compound, space group, theory, result
C5A3, Cmc2₁, r2SCAN+SOC, valence-band spin splitting Δv 1 meV; conduction band spin-splitting energy 0.00 meV
La2Se3, Pnma, r2SCAN+rVV10, average QTAIM charge of La 1.83 e; average QTAIM charge of Se -1.22 e
Rb2PdBr2Cl2, Cmmm, r2SCAN+rVV10, theoretical min. direct gap 1.54 eV
K₂SCl₄, I4/mmm, r2SCAN+SOC, valence-band spin splitting Δv 0.00 meV; coefficient α of the SOC-induced valence-band spin splitting 0.00 eV Å; conduction band spin-splitting energy 0.00 meV; conduction-band spin-splitting coefficient α 0.00 eV Å